[r2SCAN+rVV10] β-Si₃N₄(0001) terminated with 6.0 NH₂/nm² and 6.0 NH/nm², etch step (*N)2(*NH)Si(NH2) + HCl(g) + H2O(g) → (*N)2(*NH)SiCl + H2O(g) + NH3(g) (HCl replacing NH2, with H2O as the proton's relay), surface unit cell of 1.50 nm² (remark: a proton is already shared or passed in the adsorbed state): zero-point energy correction to the co-adsorption energy of the reactant pair before reaction = 0.27 eV